According to r²SCAN+rVV10, a free-standing (011) film of 5 cation layers cut from polar orthorhombic (Pmn21) HfO2 (indexed on a 3.4 × 5.1 × 3.8 Å cell, at +1.5% biaxial strain, bare) (remark: not checked against measurements) has an interplanar spacing of cation planes 1 and 2, indexed from the surface the polarization points toward of 2.881 Å, an interplanar spacing of cation planes 2 and 3, indexed from the surface the polarization points toward of 2.912 Å, an interplanar spacing of cation planes 3 and 4, indexed from the surface the polarization points toward of 2.912 Å and an interplanar spacing of cation planes 4 and 5, indexed from the surface the polarization points toward of 2.881 Å.
At the r²SCAN+rVV10 level, an m-ZrO₂ (011) slab in vacuum (P21/c, 8 cation layers) (NH-for-O exchange at a coverage of 1 per 38 Å² on each surface) (remark: not checked against measurements) shows an interlayer separation Δz between cation planes 1 and 2 (plane 1 at the surface, two-face average) of 1.324 Å, an interlayer separation Δz between cation planes 2 and 3 (plane 1 at the surface, two-face average) of 2.244 Å, an interlayer separation Δz between cation planes 3 and 4 (plane 1 at the surface, two-face average) of 1.510 Å and an interlayer separation Δz between cation planes 4 and 5 (plane 1 at the surface, two-face average) of 2.173 Å.
According to r²SCAN+rVV10, a free-standing (001) slab of polar orthorhombic (Pca21) Hf₀.₅Zr₀.₅O₂ with 2 cation layers (slab with 2 O replaced per side in a 26 Å² cell (2 F per replaced atom), c as the polar axis, Hf planes alternating with Zr planes, positive/negative faces defined as cut) (remark: not checked against measurements; the film left that phase as it relaxed, and what it became depends on the search) has an interplanar spacing of cation planes 1 and 2, indexed from the surface the polarization points toward of 2.813 Å.